crystal; case; theory; remark; ν_anh (Morse estimate) [cm^-1]
α-cristobalite SiO2(101) with 4.9 single silanols per nm²; "band of the O-H stretch of weakly hydrogen-bonded OH bonded to Si (the 3rd highest in wavenumber of 3 such; one mode per cell) at the reacting site after the step Hf-O-H* + TiCl4 → Hf-O-TiCl3* + HCl (earlier: HfCl4 binds at O-H and loses Cl as HCl, then H2O replaces the grafted group's Cl with OH, releasing HCl (three times)), 1.6 nm² cell"; r2SCAN+rVV10; "such values missed their lab check in r2SCAN+rVV10; the product may have lower forms; rough for a hydrogen-bonded group"; 3401